Q: What does ωB97M-V//ωB97X-D3(BJ) give for the gas-phase dissociation CF3CH2OH⁺ → CF3CHOH + H⁺ (parent molecule: 2,2,2-trifluoroethanol) (remark: not checked against measurements)?
A: The dissociation energy at 0 K is 6.55 eV.

Q: What does ωB97M-V//ωB97X-D3(BJ) give for the reaction CoBr(CO)⁺(g) → CoBr(g) + CO⁺(g) (remark: not checked against measurements; the double hybrid and the other functionals disagree)?
A: The dissociation energy at 0 K is 7.06 eV.

Q: What does ωB97M-V//ωB97X-D3(BJ) give for the gas-phase dissociation CH2CN⁻ → CN⁻ + CH2 (parent molecule: cyanomethyl radical) (remark: not checked against measurements)?
A: The dissociation energy at 0 K is 3.54 eV.

Q: What does ωB97M-V//ωB97X-D3(BJ) give for the gas-phase dissociation InMe(Me-amd)⁻ → InMe⁻ + Me-amd (Me-amd: N,N'-dimethylacetamidinato) (remark: not checked against measurements)?
A: The dissociation energy at 0 K is 3.05 eV.

Q: What does ωB97M-V//ωB97X-D3(BJ) give for the dissociation of RhClBr⁻ into RhCl and Br⁻ in the gas phase (remark: not checked against measurements)?
A: The dissociation energy at 0 K is 2.69 eV.

Q: What does ωB97M-V//ωB97X-D3(BJ) give for TeCl⁻ formation by gas-phase elimination of atomic H from TeHCl⁻ (remark: not checked against measurements)?
A: The dissociation energy at 0 K is 1.95 eV.

Task: estimate the ωB97M-V//ωB97X-D3(BJ) result for the gas-phase dissociation SiH2(NEt2)2⁺ → SiH2(NEt2) + NEt2⁺ (rearranged) (remark: not checked against measurements).
Answer: dissociation energy at 0 K 1.58 eV

Task: estimate the ωB97M-V//ωB97X-D3(BJ) result for the gas-phase dissociation CF3CH2CF3⁻ (rearranged) → CF3CHCF3 + H⁻ (parent molecule: 1,1,1,3,3,3-hexafluoropropane) (remark: not checked against measurements; the ion is at best metastable).
Answer: dissociation energy at 0 K 3.16 eV

Q: What does ωB97M-V//ωB97X-D3(BJ) give for the unimolecular decomposition of the free SiH2FBr cation to H + SiHFBr⁺ (remark: not checked against measurements)?
A: The dissociation energy at 0 K is 1.00 eV.

Task: estimate the ωB97M-V//ωB97X-D3(BJ) result for the gas-phase dissociation AlEt3⁻ → AlEt2⁻ + C2H5 (remark: not checked against measurements; the ion is at best metastable).
Answer: dissociation energy at 0 K 2.25 eV

Task: estimate the ωB97M-V//ωB97X-D3(BJ) result for the gas-phase dissociation MoCp(CO)⁻ → Mo(CO) + Cp⁻ (remark: not checked against measurements; a ground state's spin is unsure).
Answer: dissociation energy at 0 K 3.12 eV

Q: What does ωB97M-V//ωB97X-D3(BJ) give for the H⁻ + In(OH2) dissociation channel of the weakly bound gas-phase adduct InH(OH2)⁻ (remark: not checked against measurements)?
A: The dissociation energy at 0 K is 2.27 eV.

Q: What does ωB97M-V//ωB97X-D3(BJ) give for the gas-phase dissociation GeCl2(PMe3)⁺ → GeCl2 + PMe3⁺ (remark: not checked against measurements)?
A: The dissociation energy at 0 K is 1.06 eV.

Q: What does ωB97M-V//ωB97X-D3(BJ) give for the gas-phase dissociation SiH(NEt2)⁻ → Si(NEt2)⁻ + H (remark: not checked against measurements; a ground state's spin is unsure; more diffuse functions might bind the anion more)?
A: The dissociation energy at 0 K is 3.20 eV.

Task: estimate the ωB97M-V//ωB97X-D3(BJ) result for cleavage of free SnHF2⁺ into SnF2 and H with the charge retained on the H fragment (remark: not checked against measurements).
Answer: dissociation energy at 0 K 5.34 eV

Task: estimate the ωB97M-V//ωB97X-D3(BJ) result for the gas-phase dissociation ZrCpBr⁺ → ZrCp⁺ + Br (remark: not checked against measurements).
Answer: dissociation energy at 0 K 4.03 eV

Q: What does ωB97M-V//ωB97X-D3(BJ) give for the gas-phase dissociation Ir(OAc)2⁺ → Ir(OAc)⁺ + OAc (remark: not checked against measurements)?
A: The dissociation energy at 0 K is 4.75 eV.

Task: estimate the ωB97M-V//ωB97X-D3(BJ) result for the gas-phase dissociation Mo(NtBu)2H2⁺ → Mo(NtBu)H2⁺ + NtBu (remark: not checked against measurements; the double hybrid and the other functionals disagree).
Answer: dissociation energy at 0 K 3.48 eV

Q: What does ωB97M-V//ωB97X-D3(BJ) give for the gas-phase dissociation Hf(OMe)4(OH2)⁻ → Hf(OMe)3(OH2)⁻ (as loosely held pieces) + OCH3 (remark: not checked against measurements; more diffuse functions might bind the anion more; the ion is at best metastable)?
A: The dissociation energy at 0 K is 4.62 eV.

Q: What does ωB97M-V//ωB97X-D3(BJ) give for the dissociation of RuH2F2⁻ into RuHF2 and H⁻ in the gas phase (remark: not checked against measurements)?
A: The dissociation energy at 0 K is 3.70 eV.

Task: estimate the ωB97M-V//ωB97X-D3(BJ) result for the gas-phase dissociation c-C4HF7⁺ (rearranged) → C4HF6⁺ (SMILES F[C]1C(F)C(F)(F)C1(F)F) + F (parent molecule: heptafluorocyclobutane) (remark: not checked against measurements).
Answer: dissociation energy at 0 K 3.36 eV

Task: estimate the ωB97M-V//ωB97X-D3(BJ) result for the gas-phase dissociation CoCl2(NMe3)⁻ → CoCl(NMe3) + Cl⁻ (remark: not checked against measurements).
Answer: dissociation energy at 0 K 1.64 eV

Task: estimate the ωB97M-V//ωB97X-D3(BJ) result for the gas-phase dissociation ZrCpF2⁺ → ZrCpF⁺ + F (remark: not checked against measurements).
Answer: dissociation energy at 0 K 5.93 eV

Q: What does ωB97M-V//ωB97X-D3(BJ) give for the gas-phase dissociation FeCpH(CO)2⁻ → FeCpH(CO)⁻ + CO (remark: not checked against measurements; the double hybrid and the other functionals disagree)?
A: The dissociation energy at 0 K is 0.62 eV.